compound, space group, theory, electronic DOS in a window of about ±0.4 eV centered on the Fermi energy [states/eV per atom]
hafnium niobium silicide (HfNb₃Si₈), C222, vdW-DF-cx, 0.301